According to HSE06 with spin-orbit coupling, cubic ordered InAs0.875P0.125 in F-43m has a SOC-induced band gap narrowing (HSE06) of 0.12 eV.
According to HSE06 with spin-orbit coupling, monoclinic ordered InAs0.125P0.875 in Pm has a SOC-induced band gap narrowing (HSE06) of 0.05 eV.